BiAgRbCsBr₆ (P4mm) was studied in PET-OMAD-S (machine-learned potential) (remark: doubtful: the cell and its end members may not have kept one structure), where its Cs₂AgBiBr₆–Rb₂AgBiBr₆ mixing energy (P4/mmm endmembers as reference) equals -2.452 meV/atom.